Computed values

With PET-MAD-S 1.6 (machine-learned potential), we obtain for InBAsSb [R3m] (remark: doubtful: it relaxed to a cell whose proportions differ from the given one's by over 8%) a single-crystal elastic constant C11 of 134.9 GPa, a single-crystal elastic constant C12 of 57.09 GPa, a single-crystal elastic constant C13 of 7.41 GPa, a single-crystal elastic constant C33 of 66.39 GPa and a single-crystal elastic constant C44 of -4.02 GPa. Calculations on F4MoN2Si [Amm2, #38] with rev-vdW-DF2 yield a calculated bandgap energy of 2.36 eV. Calculations on germanium difluoride (GeF2) [Pnma, #62] with MS2 yield a calculated bandgap energy of 4.35 eV. With SCAN, we obtain for IrMoPtW [Pmm2, #25] (-1% [001] uniaxial strain) an electronic DOS in a window of about ±0.2 eV centered on the Fermi energy of 0.428 states/eV per atom, a mean carrier speed at the Fermi energy of 6.117 10⁵ m/s, a total energy per atom referenced to zero strain of 2.503 meV/atom and a tension-positive uniaxial stress of -5.837 GPa. Calculations on AlAs2B [Pmm2, #25] with optB86b-vdW yield an electron effective mass of 0.41 mₑ. Calculations on vanadium pentoxide (V2O5) [I4/mmm, #139] (at 2 GPa) with r2SCAN yield an electronic DOS in a window of about ±0.2 eV centered on the Fermi energy of 0.240 states/eV per atom. With PBEsol, we obtain for wurtzite beryllium oxide (biaxially strained by +0.8% in the (10-10) plane) (remark: without LO-TO splitting) a highest optical phonon frequency at Γ of 864 cm⁻¹. Measurements on unstrained BeO (bromellite, P63mc) find a highest zone-centre phonon of 1097 cm⁻¹ (Raman). Calculations on BCl2KO3Zn2 [R32, #155] (biaxially strained by -1.6% in the (0001) plane) with PBEsol yield a total energy per atom referenced to zero strain of 3.823 meV/atom and a half-trace of the in-plane stress tensor (compression negative) of -1.753 GPa.